Calculated properties

Calculations on cubic Ba2Sn (Fm-3m) with r2SCAN yield a V/N of 50 A^3/atom.
With r²SCAN+U, we obtain for trigonal BaUNbO6 (P-31c) an electron DOS effective mass of 9.0 m₀, an effective density of states in the conduction band at 300 K of 6.8e+20 cm^-3, a ΔE to next CB (same spin) of 0.00 eV, an energy of the opposite-spin conduction band minimum above the CBM of 0.26 eV, a density-of-states mass md* for holes of 25 m₀ and an effective valence band density of states (300 K) of 3.1e+21 cm^-3.
With r2SCAN, we obtain for Y2Pd2Pt4B (I4/mmm) a λ_dip (reflectance) of 700 nm and a reflectivity at the dip of 50 %.
Calculations on orthorhombic AgAuF4 (Immm) with r²SCAN+rVV10 shifted to the HSE06 gap yield a photon energy at which the direct absorption coefficient reaches 1 μm⁻¹ of 3.61 eV, a computed E_onset − Eg of 0.22 eV, a photon energy at which the direct absorption coefficient reaches 10 μm⁻¹ of 3.74 eV, a direct contribution to the absorption coefficient at 589 nm of 0.00 per μm and a η_max of an ideal 0.5 μm thick solar cell (direct transitions only) of 0.8 %.
With r2SCAN, we obtain for tetragonal Y2PtGa10 (I4/mmm) a bare conduction-electron plasma energy Ep of 3.80 eV, a minimum unscreened ħω_p over polarizations of 1.87 eV, a lowest-energy plasmon of 14.30 eV, a −ε′/ε″ (633 nm) of 0.06, an absorptance averaged over the solar spectrum in the opaque limit of 36 % and a visible transmittance T_vis at a film thickness of 10 nm of 13 %.
With r2SCAN, we obtain for monoclinic HfP2O7 (P21/c) an average volume of hafnium atoms by Bader partitioning of 9.8 Å3, an average volume of phosphorus atoms by Bader partitioning of 2.8 Å3 and an average volume of oxygen atoms by Bader partitioning of 17.0 Å3.
With r2SCAN, we obtain for tetragonal MgIr4 (I4/m) (remark: metallic, and in good metals electrons carry most of the heat) a K/G of 1.72, a longitudinal acoustic velocity of 5.09 km s⁻¹, a transverse sound velocity of 2.91 km s⁻¹, an average sound velocity of 3.24 km s⁻¹, a Debye temp. of 396 K and a minimum phonon thermal conductivity of 1.0 W/mK.
With r2SCAN, we obtain for BaTiP2S8 (P-3) a mean net atomic charge of Ba from Bader analysis of 1.57 e, a mean net atomic charge of Ti from Bader analysis of 1.86 e, a mean net atomic charge of P from Bader analysis of 1.56 e and a mean net atomic charge of S from Bader analysis of -0.82 e.